Simulation summary

compound & symmetry & system & method & remark & Zr-91 spin-dipolar hyperfine constant A_dip (A∥ = A_iso + 2A_dip) [MHz] \\
\hline
monoclinic ZrO2 & P21/c, No. 14 & defect pair of a Sr atom occupying a Zr lattice site and a Cl atom occupying an O lattice site, charge -2, spin 1/2, on the O site with 3 Zr at a mean 2.09 Å, about C1 symmetry, nucleus: Zr with 6 O at 2.03 to 2.30 Å and 1 Cl at 2.49 Å, with the most spin & DD-PBE0 on HSE06 geometries & hardly checked against measurements for such a metal; the orbital term is left out, and may be large; the isotropic part lacks core polarization & 9.87 \\
HfZrO4 & Pc, No. 7 & defect pair of a Si atom occupying a Hf lattice site and a N atom occupying an O lattice site, polar orthorhombic phase, Hf and Zr in alternate (001) planes, charge +2, spin 1/2, on the O site with 2 Hf and 2 Zr at a mean 2.19 Å, about C1 symmetry, nucleus: Zr with 6 O at 2.00 to 2.17 Å and 1 N at 2.39 Å, 2.39 Å from the atom with the most spin & PBEsol on HSE06 geometries & the isotropic part lacks core polarization & 0.31 \\